Calculated properties

Crystal & Space group & Theory & Result \\
\hline
MgCoSn4 & P4/mmm & r²SCAN & principal EFG component Vzz at the Mg site -0.97 ×10²¹ V/m²; EFG asymmetry parameter η at the Mg site 0.00; abs(CQ) for Mg 4.66 MHz; highest Mg NQR frequency 1.40 MHz; principal EFG component Vzz at the Co site -0.09 ×10²¹ V/m²; EFG asymmetry parameter η at the Co site 0.00 \\
Ti3MnPd12 & P4/mmm & r²SCAN & volume 14.8 Å³ per atom \\